{"formula": "BiAs₃", "sg": "R3̄m", "xc": "PET-OMAD-S (machine-learned potential)", "average volume per atom [Å^3/atom]": 25.3}
{"formula": "GdFeSi", "sg": "P4/nmm", "xc": "MACE-MPA-0 (machine-learned potential)", "average volume per atom [Å^3/atom]": 17.9}
{"formula": "MgHg2Te3", "sg": "Imm2", "xc": "MACE-MPA-0 (machine-learned potential)", "average volume per atom [Å^3/atom]": 36.2}
{"formula": "SrCaZr2O6", "sg": "I-42m", "xc": "rigid-ion Morse (force field)", "average volume per atom [Å^3/atom]": 13.7}
{"formula": "Ge₅SSe₃Te", "sg": "R3m", "xc": "PET-OMat-S (machine-learned potential)", "average volume per atom [Å^3/atom]": 24.2}
{"formula": "Ba₂Pt₂Al₃", "sg": "C2/m", "xc": "PET-MAD-S 1.6 (machine-learned potential)", "average volume per atom [Å^3/atom]": 24.2}
{"formula": "ZnCu₄", "sg": "C2/m", "xc": "PET-OMat-S (machine-learned potential)", "average volume per atom [Å^3/atom]": 12.3}
{"formula": "ordered Ba₀.₈Ca₀.₂F₂", "sg": "I4/m", "xc": "PET-MAD-S 1.6 (machine-learned potential)", "average volume per atom [Å^3/atom]": 18.4}